DFT results

| Formula | Symmetry | Case | Method | Remark | Formation energy from the elements [eV per atom] |
|---|---|---|---|---|---|
| rhombohedral ordered AgInSe<sub>0.5</sub>S<sub>0.5</sub>Te | #160 | SL with (m, n) = (2, 2) | LDA | doubtful: it includes the strain energy of another functional's geometry | -0.18 |
| tetragonal CrRu<sub>2</sub>Zn<sub>2</sub> | #139 | - | MACE-MPA-0 (machine-learned potential) | - | -0.02 |
| tetragonal Hf<sub>4</sub>Fe<sub>3</sub>Ir | #123 | - | r²SCAN | - | -0.36 |
| orthorhombic MoCr<sub>5</sub>AlGa | #25 | SL with (m, n) = (1, 1) | LAK | doubtful: it includes the strain energy of another functional's geometry | 0.33 |
| hexagonal V<sub>2</sub>CoNiSi<sub>2</sub> | #187 | SL with (m, n) = (1, 1) | PET-OMat-S (machine-learned potential) | - | -0.50 |
| tetragonal Ta<sub>2</sub>V | #123 | - | MS-B86bl | doubtful: it includes the strain energy of another functional's geometry | 0.02 |
| tetragonal WPtCu | #129 | - | MS2 | doubtful: it includes the strain energy of another functional's geometry | -0.15 |
| cubic TiRhCu<sub>4</sub> | #216 | - | PET-OMat-S (machine-learned potential) | - | -0.16 |
| tetragonal Al<sub>2</sub>SnBi<sub>2</sub> | #139 | - | GGA-PBEsol | - | 0.17 |
| rhombohedral Mg<sub>4</sub>RhNi<sub>2</sub>Ag | #166 | - | BLYP | doubtful: it includes the strain energy of another functional's geometry | -0.32 |
| orthorhombic SnPbSb<sub>2</sub>O<sub>4</sub>Cl<sub>2</sub> | #38 | - | LAK | - | -1.56 |
| SrAuP | I-4m2 | - | HSE06 | doubtful: it includes the strain energy of another functional's geometry | -0.88 |